Calculated properties

Task: estimate the r2SCAN+rVV10 result for NiTeSe (Cm).
Answer: minimum nickel–selenium bond distance d_min 2.41 angstrom and minimum nickel–tellurium bond distance d_min 2.52 angstrom

Q: What does r2SCAN meta-GGA give for Eu(BF4)2 (C2/m)?
A: The opposite-spin valence band edge below the VBM is 6.51 eV and the CBM offset between the two spin channels is 0.60 eV.